First-principles data

transition-state theory on r2SCAN+rVV10 predicts that Mo(CO)6 adsorbed on a full inhibitor layer of ethanethiol (bound by EtSH → C2H5S* + ½ H2; 6.1 per nm²) on W (110), bare (10 Pa gas pressure, 1.48 nm² cell) (remark: not checked against measurements; with estimated vibrations) has a log10 of the equilibrium fractional coverage by the intact molecule, ignoring reactions (250 °C) of -9.9.
transition-state theory on HSE06-D3(BJ)//r2SCAN+rVV10 gives PCl3 adsorbed on amorphous Si3N4 surface with 4.3 NH2 nm⁻² and 4.3 NH nm⁻² (10 Pa gas pressure, 1.16 nm² cell) (remark: not checked against measurements; one patch of a glass that a learned potential made; the adsorbed molecule has a nearly broken bond; the slab has a lower form) a log10 of the equilibrium fractional coverage by the intact molecule, ignoring reactions (250 °C) of -3.4.
transition-state theory on rev-vdW-DF2//r2SCAN+rVV10 gives tetrakis(dimethylamido)hafnium adsorbed on a full inhibitor layer of ethanol (bound by EtOH + OH* → C2H5O* + H2O; 4.1 per nm²), less one molecule per cell, on amorphous TiO2 with 4.1 OH per nm² (1.46 nm² cell, gas at 10 Pa) (remark: not checked against measurements; one patch of a glass that a learned potential made; with estimated vibrations) a log10 of the equilibrium fractional coverage by the intact molecule, ignoring reactions (250 °C) of -6.6.
transition-state theory on rev-vdW-DF2//r2SCAN+rVV10 gives tricarbonyl(trimethylenemethane)ruthenium adsorbed on a full inhibitor layer of 1-octanethiol (bound by OctSH → C8H17S* + ½ H2; 6.1 per nm²) on Cu (111), bare (10 Pa gas pressure, 1.48 nm² cell) (remark: not checked against measurements; with estimated vibrations) a log10 of the equilibrium fractional coverage by the intact molecule, ignoring reactions (250 °C) of -11.8.